Computed values

- CuSr6N (space group C2/m): r2SCAN meta-GGA ⟨d⟩ from the Cu site to its 6 NNs 3.087 Å
- V2CuTe4 (space group C2/m): r2SCAN meta-GGA ⟨d⟩ from the Cu site to its 6 NNs 2.794 Å
- Mg2CuI6 (space group C2/m): r2SCAN+rVV10 ⟨d⟩ from the Cu site to its 6 NNs 2.818 Å